Ti5CuNi2 (P4_2/mmc, tetragonal) was studied in MACE-MPA-0 (machine-learned potential), where its bulk modulus equals 127 GPa.
Cd3Zn2Se4Te (Imm2, orthorhombic) was studied in Stillinger-Weber (force field), where its bulk modulus equals 59 GPa.
Zr2SiC (P6_3/mmc, hexagonal) was studied in MACE-MPA-0 (machine-learned potential), where its bulk modulus equals 142 GPa.
Within PET-OMat-S (machine-learned potential), Ga5NAs3Bi (R3m, rhombohedral) is found to have a bulk modulus of 55 GPa.
Within DFT-r2SCAN, CTi2 (P-3m1, trigonal) (keeping the CV2 lattice) is found to have a bulk modulus of 290 GPa.
Within SevenNet-l3i5 (machine-learned potential), YRu2NiGa4 (R-3m) is found to have a bulk modulus of 118 GPa.
Within HSEsol, LaPt2Ga2 (P4/nmm, tetragonal) (remark: doubtful: the cell is unstable against strain in DFT) is found to have a bulk modulus of 138 GPa.
La2In2Ge2O (I4/mmm, tetragonal) was studied in SevenNet-0 (machine-learned potential), where its bulk modulus equals 52 GPa.
Within WC, LiH (Fm-3m) is found to have a bulk modulus of 38 GPa. In experiments on it, the bulk modulus is 36 GPa (NaCl).
Ta2ReS6 (Cm, monoclinic) was studied in rVV10, where its bulk modulus equals 56 GPa.
LuGaO3 (Pm-3m, cubic) was studied in BEEF-vdW, where its bulk modulus equals 184 GPa.
Within DFT-PBEsol, Si3CSe8 (C2, monoclinic) is found to have a bulk modulus of 17 GPa.
Within MACE-MPA-0 (machine-learned potential), Ga4B3N7 (R3, rhombohedral) is found to have a bulk modulus of 216 GPa.
BaCdZn2 (R3m, rhombohedral) was studied in PET-MAD-S 1.6 (machine-learned potential), where its bulk modulus equals 39 GPa.
Cs2CdSbH (P21/m) was studied in PET-OMat-S (machine-learned potential), where its bulk modulus equals 11 GPa.
Within MACE-MPA-0 (machine-learned potential), Sr2ZrTaO6 (Fm-3m, cubic) is found to have a bulk modulus of 160 GPa.
TiPd7 (P-6m2, hexagonal) was studied in PET-OMat-S (machine-learned potential), where its bulk modulus equals 173 GPa.
Within PET-MAD-S 1.6 (machine-learned potential), Au2ZnSiS2Te2 (C2, monoclinic) is found to have a bulk modulus of 39 GPa.
K2Cu (P6/mmm) was studied in PET-OMAD-S (machine-learned potential), where its bulk modulus equals 12 GPa.
3C-silver was studied in DFT-PBEsol, where its bulk modulus equals 119 GPa. In the lab, it shows a bulk modulus of 104 GPa (fcc).
ZnPbP2 (Aem2, orthorhombic) was studied in PET-OMat-S (machine-learned potential), where its bulk modulus equals 55 GPa.
CaZn2O3 (Immm, orthorhombic) (keeping the SrZn2O3 lattice) was studied in DFT-r2SCAN, where its bulk modulus equals 104 GPa.
Within SevenNet-0 (machine-learned potential), Hf4Mo3 (R-3m, rhombohedral) (keeping the Nb4Mo3 lattice) is found to have a bulk modulus of 206 GPa.
MnRuRhGa (R3m, rhombohedral) was studied in SevenNet-l3i5 (machine-learned potential), where its bulk modulus equals 226 GPa.